Calculated properties

At the r2SCAN on r2SCAN+rVV10 geometries level, a free-standing (-111) film of 6 cation layers cut from monoclinic (P21/c) Hf0.5Zr0.5O2 (Hf and Zr in alternate planes, bare, doped with 1 Ge for Hf per 44 Å² cell, dopants in the second cation layer) (remark: the same calculation in r2SCAN+rVV10 missed its lab check) shows a segregation energy from the film's middle (negative if favorable) of -0.032 eV per Ge.